Q: What does r²SCAN+rVV10 give for the etch step (*Ge)2(*SiCl)SiCl + Cl(g) → (*Ge)2SiCl2 + *SiCl• (Cl• breaking the Si-Si dimer bond; Ge in place of two of the site's Si neighbours) on dimer-reconstructed Si(100)-(2×1) surface with each dimer atom capped by one Cl (1.18 nm² slab cell) (remark: not checked against measurements; without the halogen atom's spin-orbit coupling)?
A: The pre-reaction adsorption energy, negative for a bound state is -0.30 eV.

Task: estimate the B2GP-PLYP-D3(BJ)//ωB97X-D3(BJ) result for the gas-phase dissociative ionization e⁻ + POCl2 → POCl⁺ + Cl + 2 e⁻ (remark: not checked against measurements).
Answer: minimum energy thermochemically required for the reaction at 0 K 12.56 eV